Simulation summary

the reaction Si2H6* → SiH3SiH2* + H* on Si-terminated MnP-type RhSi(011) (axes b < a < c) precovered with 4.4 PF3 per nm² (cell cross-section 1.58 nm^2) was studied in harmonic transition-state theory on optB88-vdW//rev-vdW-DF2 (remark: the same calculation in rev-vdW-DF2 missed its lab check on clean surfaces' barriers; an adsorbed state may be short-lived), where its log10 of the forward rate constant in s⁻¹ (200 °C) equals 8.7, its log10 of the forward rate constant in s⁻¹ (300 °C) equals 9.1, its log10 of the forward rate constant in s⁻¹ (400 °C) equals 9.4 and its log10 of the backward rate constant in s⁻¹ (300 °C, per site at unit coverages) equals 9.2. La on the Zr site in hexagonal ZrB2 (space group P6/mmm, no. 191) was studied in optB86b-vdW on r2SCAN geometries (remark: not checked against measurements; may not be converged with the cell's size), where its solution energy (against bulk La and bulk Zr) equals 4.09 eV. Ge on the Ga site paired with N on the O site in monoclinic Ga2O3 (charge +1, spin 1/2, on the Ga site with 4 O at a mean 1.84 Å and the O site with 3 Ga at a mean 1.87 Å, about C1 symmetry, nucleus: Ga with 5 O at 1.94 to 2.09 Å and 1 N at 2.01 Å, 2.01 Å from the atom with the most spin) was studied in PBEsol on HSE06 geometries, where its quadrupole coupling eQVzz/h of ⁶⁹Ga equals 15.1 MHz and its net spin on the atom (in its Voronoi cell) equals -0.004 electrons. a shorted capacitor of polar (Pca21) Hf0.5Zr0.5O2 (001) between Ti-ended TiN(111) electrodes (8 cation planes thick, ordered alloy, rock-salt TiN strained to fit the film, abrupt single-domain model, polarization counted from cubic fluorite, with La in place of all the outermost cations and 1/2 O removed for each outermost cation at its top interface, at the top electrode) was studied in r2SCAN+rVV10 (remark: this method missed its lab check; sensitive to spin; includes any change in the interface's bonding), where its change in the electron barrier on polarization switching (pointing away from the electrode minus toward it) equals 0.81 eV and its effective screening length equals 0.078 Å. Ag_i diffusion in sinoite (Si2N2O) (path: the lowest for long-range travel along one line, charge 0) was studied in DFT (r2SCAN) (remark: not checked against measurements), where its migration barrier equals 0.47 eV and its migration volume (positive if pressure raises the barrier) equals 1.1 Å³. Within r2SCAN+rVV10, the reaction Si-CH3 + H2S → Si-SH + CH4 of one molecule with one Si-CH3 bond in Si27C18O45H54 model of porous organosilicate glass (SiCOH) with two methyls for every three silicon atoms (at one 1.84 Å bond picked as typical, with the attacked Si bonded to O at 1.62, O at 1.62, O at 1.64 and C at 1.84 Å, and the leaving C to H at 1.09, H at 1.09, H at 1.10 and Si at 1.84 Å at angles of 111°, 111° and 111° to the bond) (remark: barely checked against measurements; the glass is a bond-switching model; probably about 0.2 eV too low, to judge by coupled cluster on molecules) is found to have a transition-state energy (relative to the free gas and the empty glass) of 2.21 eV and an activation barrier (from the molecule's lowest state beside the bond) of 2.54 eV. Within ωB97M-V/SMD//B3LYP-D4, the reaction of the F⁻ anion with TaO(OH)2–OTaO(OH)2 (model compound for Ta2O5) that cleaves the Ta–O linkage in water (4 additional explicit H₂O, etchant at 1 mol L⁻¹, path starting with binding of the new group at the metal center) (remark: this method missed its lab check; includes the metal's uptake of water; the metal may hold too few waters; forms with a further bridge, which can be much lower, were left out) is found to have an electronic energy of the product complex relative to the separated reactants of -170.8 kJ/mol. Within r2SCAN+rVV10//rev-vdW-DF2, the reaction SiH2Cl2* → SiH2Cl* + Cl* on Si-terminated NiSi2(111) precovered with 5.2 CH2CHCH2 per nm² (1.15 nm² cell) (remark: not checked against measurements; the surface itself rearranges; the layer has a lower arrangement that the search missed; the search may have missed a lower arrangement of the layer) is found to have a reaction energy (each species adsorbed separately) of -0.73 eV. Within rev-vdW-DF2, breakdown of HCOOH* into HCO* and OH* on an Ru(0001) surface carrying a preadsorbed O layer of 9.8 atoms per nm² (cell cross-section 1.02 nm^2) (remark: this method missed its lab check on clean surfaces' barriers; the barrier may be too high, as the path starts above the reactants' lowest state; the layer rearranges into a higher form than its reference, and a lower one may exist; any barrier to entering the layer is left out) is found to have an energy of the transition state relative to the gas-phase reactant of -0.06 eV. Within RPBE on rescaled rev-vdW-DF2 geometries, a single Sb-for-Si substitution 0.4 Å under the terminating Sc plane of ScSi(010) (lattice constants c < a < b, Sb shifts off the site in the relaxed structure) (remark: the same calculation in rev-vdW-DF2 missed its lab check on pure metals; run without spin, though it may be magnetic; reference state: run without spin, though it may be magnetic) is found to have a segregation energy (from the like site 5.4 Å deep, negative if this site is favored) of -0.95 eV. the reaction Ni(tmeda)Cl2* + Al(CH3)2Cl* → Ni(tmeda)Cl* + Al(CH3)2Cl2* on Al-terminated NiAl(100) (tmeda: tetramethylethylenediamine) was studied in optB88-vdW//rev-vdW-DF2 (remark: the same calculation in rev-vdW-DF2 missed its lab check; the barrier may be far too high, as the path may not begin at the reactant's lowest pose), where its activation barrier from the separately adsorbed reactants equals 1.44 eV. Within r2SCAN on HSE06 geometries, Si on the Hf site paired with W on the Hf site in monoclinic HfO2 (space group P2_1/c, no. 14) (charge -2, spin 1, about C1 symmetry, nucleus: O with 1 Si at 1.67 Å, 1 Hf at 2.15 Å and 1 W at 2.15 Å, 2.15 Å from the atom with the most spin) (remark: may be spin-contaminated; in a test radical the isotropic part was over 25% off the all-electron value) is found to have an isotropic ¹⁷O hyperfine coupling a of 22.3 MHz and an axial ¹⁷O hyperfine coupling b (A∥ = a + 2b) of 5.66 MHz.